We ran HSE06 on a Ru atom occupying a Si lattice site in 4H-SiC (4H polytype, charge -1, spin 1/2, on the hexagonal site of Si, about Cs symmetry, nucleus: C with 4 Si at 1.88 to 1.90 Å, 4.77 Å from the atom with the most spin, mean of 2 alike) and found that its principal ¹³C hyperfine coupling constant of smallest magnitude is 18.2 MHz, its intermediate-magnitude principal value of the ¹³C hyperfine tensor is 18.3 MHz, its ¹³C hyperfine tensor eigenvalue with the largest absolute value is 23.4 MHz and its core spin-polarisation contribution to the ¹³C Fermi contact term is -1.44 MHz.